compound & space group & case & method & remark & result \\
\hline
bare cubic TaN(100), distorted & - & N atom (bonded to 2 C and Hf) of intact adsorbed Hf(NMe2)4, coverage 0.65 per nm² & r2SCAN ΔSCF on r2SCAN+rVV10 geometries & not checked against measurements; the thin slab distorts; the surface is metastable, as it has a lower form; the slab is probably too thin, so it may be 0.4 eV off & initial-state part of the N 1s shift (relative to N bonded to 2 C and Hf in gaseous Hf(NMe2)4, after adding the adsorbate-free surface's work function) 1.02 eV \\
a Si vacancy with added H near the interface of Si3N4 on Si(001) & - & 3.8 Å into the Si from interface 1 & r2SCAN & one site in one model; a broken-symmetry spin state; the same calculation in HSE06 missed its lab check & transition level above valence band of Si (0/-1) 0.58 eV \\
wurtzite AlN & - & pair made of S at the N position and Zr at the Al position (S_N–Zr_Al), charge +1, spin 1/2, about Cs symmetry, nucleus: Al with 4 N at 1.86 to 1.96 Å, 2.84 Å from the atom with the most spin & DD-PBE0 on HSE06 geometries & the isotropic part lacks core polarization & isotropic ²⁷Al hyperfine coupling a 18.7 MHz; axial ²⁷Al hyperfine coupling b (A∥ = a + 2b) 0.43 MHz \\
gaseous Mo(NtBu)H & - & name: (tert-butylimido)hydridomolybdenum & G0W0@ωB97X-D3(BJ)//ωB97X-D3(BJ) & not checked against measurements & binding energy of occupied level 13 (counted from the highest, with levels of like energy grouped) 14.0 eV; binding energy of occupied level 14 (counted from the highest, with levels of like energy grouped) 15.3 eV; binding energy of occupied level 15 (counted from the highest, with levels of like energy grouped) 15.5 eV; binding energy of occupied level 16 (counted from the highest, with levels of like energy grouped) 17.7 eV; binding energy of occupied level 17 (counted from the highest, with levels of like energy grouped) 22.4 eV; binding energy of occupied level 18 (counted from the highest, with levels of like energy grouped) 22.9 eV \\
β-Ga2O3 & C2/m & Fe on Ga's site next to Si on Ga's site, charge +1, spin 5/2, on the Ga site with 4 O at a mean 1.84 Å and the Ga site with 6 O at a mean 2.00 Å, about Cs symmetry, nucleus: O with 2 Ga at 1.83 to 1.94 Å and 1 Fe at 1.95 Å, 1.95 Å from the atom with the most spin, mean of 2 alike & HSE06 & - & principal ¹⁷O hyperfine value (smallest in size) -9.31 MHz; principal ¹⁷O hyperfine value (middle in size) -12.0 MHz; principal ¹⁷O hyperfine value (largest in size) -18.4 MHz; core-polarization part of the isotropic ¹⁷O hyperfine coupling 3.67 MHz \\
gaseous AlH2(SH) & - & name: dihydrido(sulfanyl)aluminium & binary-encounter-Bethe (BEB) theory on G0W0 levels//ωB97X-D3(BJ) & not checked against measurements & electron energy at the peak of the ionization cross section 57 eV \\
rutile SnO2 & P42/mnm & V migration by the interstitial mechanism, path: the lowest for long-range travel along one line, charge +3 & HSE06 & the supercell may bias an open shell's anisotropy; not checked against measurements & slope of the migration barrier with tensile biaxial strain in the (001) plane -53 meV/%; slope of the migration barrier with tensile strain under uniaxial stress along [100] -11 meV/% \\
zinc-blende CdTe & F4̄3m & Pd at the Cd position (Pd_Cd), net magnetization 2 μB (q = 0), 1 μB (q = -1) & HSE06 & such energies were too low in their lab check & vertical emission energy if radiative (electron capture at charge 0) 0.57 eV; vertical photoionization energy (electron release from charge -1) 0.96 eV; vertical emission energy if radiative (hole capture at charge -1) 0.56 eV; vertical photoionization energy (hole release from charge 0) 0.95 eV \\
amorphous In-Zn oxide (In:Zn = 2:1) & - & Zn atom (bonded to 4 O; 3.77 Å from the defect) at an O vacancy holding one H (charge +1; as H on metal; the missing O was bonded to 4 In; nearest metals In at 2.1 Å, In at 2.2 Å, In at 2.4 Å, In at 2.8 Å and Zn at 3.7 Å) & r2SCAN & such values missed their lab check; a learned potential made the glass; the structure isn't a minimum in HSE06 & quadrupole coupling C_Q of ⁶⁷Zn 18.1 MHz; field-gradient asymmetry η 0.30 \\
amorphous Al2O3 with 7.2 F per nm² & - & C atom (bonded to 3 H and C; one of 2 alike) of intact adsorbed AlMe2(OiPr), coverage 0.90 per nm² & PBEsol ΔSCF on r2SCAN+rVV10 geometries & not checked against measurements; one small patch, and a learned potential made the glass; the surface is metastable, as it has a lower form; a bond of the surface opens & core-level C 1s binding-energy shift (relative to C bonded to 3 H and C in gaseous AlMe2(OiPr)) 0.28 eV \\
aqueous-phase Si–C scission by HF in the SiF₃-CH₂Si(OH)₃ cluster model of SiC or SiCO & - & 3 added explicit waters, c(etchant) = 1 mol/L, along the associative path & LC-ωPBE-D3(BJ)/SMD//B3LYP-D4 & this method missed its lab check & Gibbs energy of the reactant complex relative to the separated reactants (25 °C) 21.5 kJ/mol; Gibbs energy of the first transition state relative to the separated reactants (Si-F forms and H transfer, 25 °C) 35.1 kJ/mol; Gibbs energy of the intermediate relative to the separated reactants (adduct, 25 °C) 14.0 kJ/mol; Gibbs energy of the second transition state relative to the separated reactants (Si-O forms, Si-C breaks and H transfer, 25 °C) 135.3 kJ/mol; Gibbs energy of the product complex relative to the separated reactants (25 °C) -70.4 kJ/mol \\
α-cristobalite SiO₂(101) surface with 4.9 single silanol groups per nm² & - & band of the B-O stretch of O bonded to B and Si (mixed with the symmetric B-O stretch of OH bonded to B; one mode per cell) at the reacting site before the step B-O-H* + HfCl4 → B-O-HfCl3* + HCl (earlier: BCl3 binds at O-H and loses Cl as HCl, then H2O replaces the grafted group's Cl with OH, releasing HCl (twice)), 1.6 nm² supercell & rev-vdW-DF2 & not checked against measurements & infrared intensity (per cell, field normal to the surface) 240 km/mol \\
t-phase Hf₀.₅Zr₀.₅O₂ (P42/nmc) with 6.25% Ba (cation-site basis) and 3.12% compensating O vacancies (O-site basis) & - & in-plane cell vectors of the polar phase's (111) plane scaled by 0% biaxial strain, own orientation of lowest energy, one special quasi-random Hf₁₅Zr₁₅Ba₂O₆₂ cell & HSE06 on r2SCAN+rVV10 geometries & the same calculation in r2SCAN+rVV10 missed its lab check; the tetragonal cell is distorted, and is tetragonal only on average & energy relative to the polar Pca21 film -4.4 meV per formula unit \\
amorphous indium gallium zinc oxide with an atomic ratio of In:Ga:Zn = 5:1:6 & - & O atom (bonded to 1 In, 1 Ga and 2 Zn; 3.38 Å from the defect) at an O vacancy holding one H (charge -1; as H on metal; the missing O was bonded to 4 Zn; nearest metals Zn at 1.8 Å, Zn at 1.9 Å, Zn at 2.1 Å, Zn at 2.1 Å and Ga at 3.5 Å) & HSE06 on r2SCAN geometries & such values missed their lab check; a learned potential made the glass; it may ionize in a larger cell; metals trap two of the electrons, and in HSE06 such forms are almost never as stable as charge +1 & quadrupole coupling C_Q of ¹⁷O -1.49 MHz \\
Al & Fm3̄m & randomly distributed substitutional Mo on Al sites, mean over directions with stationary atoms, 2.9 defects for every 100 sites of the host lattice & PBEsol + Kubo-Greenwood & - & residual resistivity 20.7 μΩ cm; residual resistivity per defect concentration 7.2 μΩ cm per % of sites \\
2H-MoSe2 (P63/mmc) with F on 2.08% of the Se sites (6.7×10²⁰ cm⁻³) & - & bulk layered crystal, periodic array of neutral dopants, at the undoped r2SCAN+rVV10 lattice, site symmetry m, no spin-orbit coupling & LAK on r2SCAN+rVV10 geometries & not checked against measurements; another form is close in energy, and other methods may prefer it & share of the conduction band edge on F 0.7 %; spin splitting of the conduction band edge (minority minus majority) 0.006 eV \\
GeSe₂ in the amorphous state & - & reaction Ge-Se + NH3 → Ge-NH2 + H-Se of one molecule with one Ge-Se bond, at one 2.4 Å bond picked for a low product, with the attacked Ge bonded to 4 Se, and the leaving Se to 1 Se and 1 Ge at an angle of 108° to the bond & r2SCAN on r2SCAN+rVV10 geometries & not checked against measurements; a learned potential made the glass & energy of the molecule beside the bond before it reacts (relative to the free gas and the empty glass) 0.51 eV \\
amorphous indium zinc oxide with an atomic In:Zn ratio of 5:1 & - & O atom (neighbours Zn at 1.92 Å (which has 4 O), In at 2.12 Å (5 O), In at 2.20 Å (6 O)), quenched structure 3, no defects, broadening of 1 eV, energy axis shifted so the ZnO peak matches experiment & r2SCAN with a full core hole & not checked against measurements; a learned potential made the glass & peak cross-section of the O K-edge absorption (1st of 2 peaks) 0.82 Mb; peak cross-section of the O K-edge absorption (2nd of 2 peaks) 0.70 Mb \\
bare InN(101̄0) surface & - & reaction Ga(C2H5)3(g) → Ga(C2H5)2* + C2H5* (dissociative adsorption; Ga(C2H5)2 goes to the N atom and C2H5 to the In atom) at two top atoms that face each other across a trough (bare In and bare N), surface cell area 1.61 nm² & RPBE//r2SCAN+rVV10 & r2SCAN+rVV10 missed its lab check on barriers & activation barrier (from the adsorbed state) 0.05 eV; transition-state energy (relative to the separated reactants) -0.33 eV; reverse barrier 0.43 eV \\
bare β-Si3N4(0001) & - & Cl atom (bonded to Ta; Cl-Ta 2.22 Å) of intact adsorbed TaCl5, coverage 0.67 per nm² & PBEsol ΔSCF on r2SCAN+rVV10 geometries & not checked against measurements; the surface is metastable, as it has a lower form; partly dissociated, with a bond stretched by over 18%; less sure, as electrons probably drifted into a level that the hole pulls down & core-level Cl 2p3/2 binding-energy shift (relative to Cl bonded to Ta in gaseous TaCl5, a mean over 5 such atoms) -0.55 eV \\
bare Mo(110) & - & ordered monolayer of the carboxylic acid C12H22O2 (R-COOH → RCOO* + ½ H2, R = undec-10-enyl), 4.09 molecules per nm², 2 per cell & r2SCAN+rVV10 on rev-vdW-DF2 geometries & not checked against measurements & work function of the uncoated surface 4.77 eV \\
the reaction HCHO* → CH2* + O* on Ir(111) precovered with 2.9 PF3 per nm² & - & 1.03 nm² cell & rev-vdW-DF2 & this method missed its lab check on clean surfaces' barriers; any barrier to entering the layer is left out & energy of the transition state relative to the gas-phase reactant -0.04 eV \\
CuAl2 & I4/mcm & Re migration by the vacancy mechanism, on Al's site, paired with a vacancy of Al & r2SCAN & this method missed its lab check & activation energy of diffusion at a fixed vacancy concentration 1.19 eV \\
Pca2₁ HfO₂ with 6.25% Gd on cation sites, compensated by vacancies on 1.56% of O sites & - & (001) thin film, in-plane biaxial strain -3%, one Hf₃₀Gd₂O₆₃ quasirandom supercell, homogeneous ferroelectric switching with the path passing through the tetragonal polymorph & PBEsol & not checked against measurements & switching barrier 65.5 meV per formula unit; energy of the reversed state relative to the start, with the dopants left in place 26.3 meV per formula unit; spontaneous polarization (half the charge switched along c) 57.3 μC/cm² \\